DFT results

crystal  space group  case  theory  calculated band gap [eV]  measured
RbAg2H2F  I4/mmm  on the lattice of RbK2H2F  r²SCAN  2.0  -
Ba4AsBrCl4  Cm, no. 8  -  HSE06  2.3  -
Zn2HgSeTe2  Cm, no. 8  -  AM05  0.2  -
AcAg2BSeS3  P1, no. 1  -  r²SCAN  0.9  -
ScTiMn4  F-43m  -3% biaxial strain in the (111) plane, other dimensions held  WC  0.0  -
VWSe3Te  P3m1, no. 156  -  HSE06+D3(BJ)  0.3  -
Al2SnO5  Cmcm  on the lattice of Al2TiO5  rev-vdW-DF2  3.8  -
PdPtH6  R-3, no. 148  -  HSE06  0.0  -
Te5Se3O18  R3, no. 146  -  r²SCAN  2.7  -
BeO  P63/m  -  B1WC  8.1  BeO (P63mc): band gap 10.4 eV
Ag2O3  Fdd2, no. 43  -  HSE06  1.8  -
Al4N3As  Cm  -  r²SCAN  0.0  -
CuCrSe2  R3m  -  HSE12s  0.7  -
Mg2HgZnSe4  P-4m2, no. 115  -  r²SCAN  1.5  -
Al4P3Sb  Amm2, no. 38  uniaxially strained by +2% along [100]  B1WC  1.3  -
Ba6TiO8  Fm-3m, no. 225  -  HSE06  3.4  -